| Crystal | Symmetry | System | Method | Remark | Result | measured |
|---|---|---|---|---|---|---|
| TiSi29N40 | #6 | - | DFT-r2SCAN | - | density 3.21 g/cm3; energy relative to competing phases 15 meV/atom; crystal binding energy relative to isolated atoms 6.02 eV/atom | - |
| LuAuO2 | #166 | - | the study of doping limits (r2SCAN, against HSE06's band edges) | - | n-type doping limit (E_CBM − EF) 1.91 eV; p-type doping limit relative to the valence band maximum -0.88 eV | - |
| KSrBiWO6 | #134 | - | DFT-r2SCAN | - | density 6.97 g/cm3; energy relative to competing phases 81 meV/atom; crystal binding energy relative to isolated atoms 5.26 eV/atom | - |
| InAl2P3 | Cc | - | r2SCAN+rVV10 | - | volume per atom 22 Å3/atom | - |
| Sc3MgPt2 | #227 | - | DFT-r2SCAN | - | density 7.97 g/cm3; crystal binding energy relative to isolated atoms 5.14 eV/atom; N(EF) 0.91 per eV per atom | - |
| Y15WO18(O2)7 | Cm | - | DFT-HSE06 | - | calculated band gap 2.3 eV | - |
| SrCaPb | #62 | - | DFT-HSE06 | - | calculated band gap 0.6 eV | - |
| Nd2Co2Al | #71 | (001) face | DFT-r2SCAN | on (001), with the saddle 0.12 eV below the gas | N2 dissociation barrier starting from the gas-phase molecule at the r2SCAN level 0.00 eV | - |
| TaFe2 | #194 | - | DFT-r2SCAN | - | E_f -0.1 eV/atom | formation enthalpy = -0.2 eV/atom |
| BaLa3MgAlO8 | #38 | (001) face | DFT-r2SCAN | - | specific surface energy 1.1 J/m2 | - |
| Ti2WPd | #123 | Cu_i center | DFT-r2SCAN | - | E_bind (single Cu interstitial) -3.31 eV; partial atomic volume of a single added Cu atom 18.4 Å³; Δμ_tot of the cell upon incorporation of a single Cu atom 0.00 Bohr magnetons | - |
| ScZr3CON2 | #123 | - | DFT-r2SCAN | - | bulk modulus 235 GPa | - |